First-principles data

InGaZnO₄ in the amorphous state, 96 O atoms, defect-free, quenched sample 4
functional: r²SCAN
remark: not checked against measurements; a learned potential made the glass
mean initial-state O 1s core-level shift (CLS) of the 8 sites with 2 Ga and 1 Zn nearest neighbours, relative to the mean binding energy of all O sites: 0.09 eV
mean initial-state O 1s core-level shift (CLS) of the 3 sites with 2 Ga and 2 Zn nearest neighbours, relative to the mean binding energy of all O sites: 0.64 eV
mean initial-state O 1s core-level shift (CLS) of the 5 sites with 1 Ga and 2 Zn nearest neighbours, relative to the mean binding energy of all O sites: 0.11 eV
mean initial-state O 1s core-level shift (CLS) of the 3 sites with 1 Ga and 3 Zn nearest neighbours, relative to the mean binding energy of all O sites: 0.18 eV
mean initial-state O 1s core-level shift (CLS) of the 10 sites with 2 In and 1 Ga nearest neighbours, relative to the mean binding energy of all O sites: -0.30 eV
average initial-state O 1s binding energy shift of the 7 atoms coordinated by 2 In, 1 Ga and 1 Zn relative to the overall O average: 0.08 eV